Crystal & Space group & System & Theory & Remark & Theoretical band gap [eV] \\
\hline
SrBiSbB2O7 & R3 & - & PBEsol & - & 2.43 \\
Au-Pd-Ni-Ga compound AuPdNiGa & Pmmm, no. 47 & - & HSE06 & - & 0.00 \\
Sr₂AlNbO₆ (strontium aluminum niobium oxide) & P4/mmm, no. 123 & +2% strain along [001], no Poisson relaxation & r²SCAN & - & 0.85 \\
InGaAlSb₃ (indium gallium aluminum antimonide) & I4mm, no. 107 & - & HSE06 & - & 0.00 \\
Sc₂CuC₂ (scandium copper carbide) & C2/m, no. 12 & - & LAK & - & 0.00 \\
ScHfCoNi & F-43m & +1.12% shear strain between [001] and [110] & TASK & - & 0.00 \\
CS₂ & C2/c, no. 15 & - & DD-r2SCANH & - & 4.97 \\
NpF4 & I41/amd & - & HSE06 & doubtful & 3.03 \\
ordered Al₀.₅Ga₀.₅N & P3m1, no. 156 & under uniaxial strain of -2.4% in the [112̄0] direction & SCAN0 & - & 4.72 \\
Rb₂CaMgSb₂ (rubidium calcium magnesium antimonide) & P4̄m2, no. 115 & under uniaxial strain of -0.5% in the [001] direction & HSE06 & - & 1.78 \\
C16H8Se3 & P212121 & - & MGGAC & - & 2.97 \\
Ba-Sr-Pt-Al compound BaSrPt₂Al₃ & Cm, no. 8 & - & HSEsol & - & 0.00 \\
Sc-Co-Ni compound Sc₄CoNi₃ & Pmm2, no. 25 & - & PBEsol & - & 0.00 \\
P₂OS₂ & C2/m, no. 12 & - & HSE06+D3 & - & 2.13 \\
Al3GaSe6 & Cm & +3% biaxial strain in the (001) plane, other dimensions held & MGGAC & - & 3.15 \\
CSe₂ & P4₂/mnm, no. 136 & relaxed from P41212 & M06-2X & doubtful: differences from other cells or methods may come from unequal k-meshes, smearings or other settings & 4.58 \\
Nb2ReS3Se3 & Cm & - & rVV10 & - & 0.00 \\
CsRbNa2Cd2O4 & C2 & +1.2% biaxial strain in the (001) plane & SCAN & - & 1.72 \\
Pt₃ZrO (platinum zirconium oxide) & Pm3̄m, no. 221 & - & HSE06 & - & 0.00 \\
Na₃Ag₃As₂ (sodium silver arsenide) & R3̄m, no. 166 & - & HSE06 & - & 0.85 \\
Rb₂LiNiF₆ (rubidium lithium nickel fluoride) & Fm3̄m, no. 225 & FM & r2SCAN-L & - & 0.00 \\
CaN6 & Fddd & -2.4% biaxial strain in the (100) plane & B3PW91 & - & 5.01 \\
Sc₂In₃AlN₆ (scandium indium aluminum nitride) & P3m1, no. 156 & +3.6% (0001) biaxial strain & HSE06 & - & 2.22 \\
ordered Sn₀.₅Si₀.₅N & Ima2, no. 46 & - & HSE06 & - & 1.19 \\
AuCuBr₆ (gold copper bromide) & R3̄, no. 148 & -1% (0001) biaxial strain & HSE06 & - & 0.33 \\
Ba-Cu-Ag-In compound BaCuAg₂In & I4mm, no. 107 & under uniaxial strain of +3% in the [001] direction & r²SCAN & - & 0.00 \\
ZrTiSe₂H₂Br₂ & R3m, no. 160 & -2.25% (0001) biaxial strain & HSE06+D3 & - & 2.02 \\
Co-Pd-Ni-Cu compound CoPd₄Ni₂Cu & P4mm, no. 99 & -1% (001) biaxial strain & HSE06 & doubtful: it relaxed to a cell whose proportions differ from the given one's by over 8% & 0.00 \\
Nb₃Mo₂WC₂N₄ & Cm, no. 8 & - & r²SCAN & - & 0.00 \\
BaTeP2O8 & C2/m & - & AM05 & - & 3.13 \\
Zr-Cu-Al compound ZrCuAl & P6̄2m, no. 189 & - & HSE06 & - & 0.00 \\
NaCl-type LaN & - & - & HSE06 & - & 0.75 \\